Calculated properties

compound  symmetry  case  method  remark  result
near-interfacial oxygen vacancy in the GeO$_2$/Ge(001) system  -  0.6 Å into the amorphous GeO2 from interface 1, total charge 0, reaction: among the atoms of Ge-Ge + NH3, a step that breaks N-H and forms Ge-H  r2SCAN+rVV10 + transition-state theory with a kT/h prefactor  one path at one site in one model; a more direct path may be much lower; an end point may not be fully relaxed; not checked against measurements  log10(k$_{rev}$/s⁻¹) with zero-point energy correction at 125 °C 9.7; log10(k$_{rev}$/s⁻¹) with zero-point energy correction at 400 °C 11.2
monoclinic ZrO$_2$  -  Fe$_\text{Zr}$, net spin 5 μB at charge +1 and 4 μB at charge 0  HSE06 + one-dimensional multiphonon theory  the spin is unsure; the host also self-traps holes; from an extrapolated curve; near or past the s-wave limit, so it only shows fast capture; such values missed their lab check badly, and real capture can be far faster  direct multiphonon hole capture cross-section at room temperature, charge state 0 1.4e-14 cm²; direct multiphonon hole capture cross-section at 150 K, charge state 0 1.7e-14 cm²; direct multiphonon hole capture cross-section at 450 K, charge state 0 1.3e-14 cm²; hole capture coefficient C$_p$ at room temperature by direct multiphonon capture, initial charge state 0 9.2e-08 cm³/s; activation energy of the hole capture cross section near 300 K for charge state 0 -0.01 eV
gaseous GaH3  -  name: gallium trihydride  binary-encounter-Bethe (BEB) theory on G0W0 levels//ωB97X-D3(BJ)  not checked against measurements  k$_{ion}$ (Maxwellian electrons, k$_{BT}$ = 2 eV) 1.1e-16 m³/s; k$_{ion}$ (Maxwellian electrons, k$_{BT}$ = 3 eV) 1e-15 m³/s; k$_{ion}$ (Maxwellian electrons, k$_{BT}$ = 5 eV) 6.8e-15 m³/s; k$_{ion}$ (Maxwellian electrons, k$_{BT}$ = 10 eV) 3.4e-14 m³/s
Al$_2$Au  Fm$\bar{3}$m  Cl$_\text{i}$, having pushed one Au off its site  LAK + defect scattering theory  not checked against measurements; less reliable, as a host atom has left its site; spin-orbit coupling would change it  Δρ$_0$/c in the dilute limit 19.8 μΩ cm per at.%
one Ni adatom on the Ti(0001) surface biaxially compressed by 3%  -  -  r2SCAN+rVV10  this method missed its lab check on metal adatoms; probably depends on the cell's size; the clean slab's structure differs between functionals  adatom adsorption energy, E$_{ads}$ = E(slab+atom) − E(slab) − E(atom) -4.562 eV
SiO$_2$ (amorphous) with 2.1 × 10¹⁴ OSiMe3/cm² and 2.1 × 10¹⁴ OH/cm²  -  etch step (*O)3Si(OSi(CH3)3) + HF(g) + H2O(g) → (*O)2SiF(OSi(CH3)3) + *OH + H2O(g) (HF breaking the Si-O back bond, with H2O as the proton's relay), at the Si that starts bonded to O at 1.59, O at 1.61, O at 1.65 and O at 1.65 Å, whose 1.61 Å bond breaks, 1.45 nm² cell  RPBE//r2SCAN+rVV10  not checked against measurements; a better way to the gas may need less; one patch of a glass that a learned potential made; one site of one small amorphous model  desorption energy E$_{des}$ of the volatile product 0.14 eV
sapphire (Al$_2$O$_3$)  -  (Y$_\text{Al}$ + V$_\text{O}$) complex, charge +1, spin 1/2, about C1 symmetry, nucleus: Al with 5 O at 1.82 to 1.95 Å, with the most spin  r2SCAN on HSE06 geometries  the isotropic part lacks core polarization  ²⁷Al isotropic hyperfine coupling constant 184 MHz; ²⁷Al dipolar hyperfine coupling b (A$_∥$ = a$_{iso}$ + 2b) 16.2 MHz
gaseous Mo(OEt)  -  name: ethoxomolybdenum  binary-encounter-Bethe (BEB) theory on G0W0 levels//ωB97X-D3(BJ)  not checked against measurements  maximum total electron-impact ionization cross section 14.9 Å²; electron energy at the peak of the ionisation cross section 70 eV